Simulation summary

Compound	Case	Theory	Remark	Change from the bulk in the spacing between cation layers 2 and 3 (counted from the surface, mean of both faces) [%]	Change from the bulk in the spacing between cation layers 3 and 4 (counted from the surface, mean of both faces) [%]	Change from the bulk in the spacing between cation layers 4 and 5 (counted from the surface, mean of both faces) [%]	Change from the bulk in the spacing between cation layers 5 and 6 (counted from the surface, mean of both faces) [%]
β-Ga2O3(010) slab in vacuum (10 cation layers, bulk space group C2/m)	Miller indices referred to a 12.2 × 3.0 × 5.8 Å cell, under -2% biaxial strain, clean surfaces	r²SCAN+rVV10	this method missed its lab check	-2.8	1.8	-1.0	0.8